Q: What does rev-vdW-DF2 give for CsCl-type RuSi(110) slab with Ru/Si termination and an OH adsorbate layer (surface cell area 0.97 nm²)?
A: The work function Φ at 1.0 nm⁻² is 5.10 eV, the mean atoms-in-molecules (Bader) net charge per adsorbate at 1.0 per square nanometre is -0.81 e, the work function Φ at 4.1 nm⁻² is 5.07 eV, the mean atoms-in-molecules (Bader) net charge per adsorbate at 4.1 per square nanometre is -0.79 e, the work function Φ at 6.2 nm⁻² is 4.88 eV and the mean atoms-in-molecules (Bader) net charge per adsorbate at 6.2 per square nanometre is -0.79 e.

Q: What does r²SCAN+rVV10 give for S/Cu(110) with 11.2 S atoms nm⁻² adsorbed on the originally clean surface (0.72 nm² surface cell) (remark: a rebuilt layer, which a real surface needn't reach; this method missed its lab check on level shifts)?
A: The electron work function is 5.46 eV and the change in surface work function compared with the surface before modification is 0.91 eV.

Q: What does rev-vdW-DF2 give for the Si-terminated RhSi(011) surface (MnP type, axes b < a < c) with adsorbed F atoms (surface cell area 1.58 nm²)?
A: The work function Φ at 0.6 nm⁻² is 5.09 eV, the mean atoms-in-molecules (Bader) net charge per adsorbate at 0.6 per square nanometre is -0.86 e, the work function Φ at 2.5 nm⁻² is 5.79 eV, the mean atoms-in-molecules (Bader) net charge per adsorbate at 2.5 per square nanometre is -0.86 e, the work function Φ at 5.1 nm⁻² is 6.60 eV and the mean atoms-in-molecules (Bader) net charge per adsorbate at 5.1 per square nanometre is -0.84 e.

Task: estimate the rev-vdW-DF2 result for an adlayer of atomic F on Si-terminated PtSi(011) (axes b < a < c) (1.58 nm² cell).
Answer: work function Φ at 0.6 nm⁻² 5.19 eV, mean atoms-in-molecules (Bader) net charge per adsorbate at 0.6 per square nanometre -0.85 e, work function Φ at 2.5 nm⁻² 5.60 eV, mean atoms-in-molecules (Bader) net charge per adsorbate at 2.5 per square nanometre -0.85 e, work function Φ at 5.1 nm⁻² 6.17 eV and mean atoms-in-molecules (Bader) net charge per adsorbate at 5.1 per square nanometre -0.84 e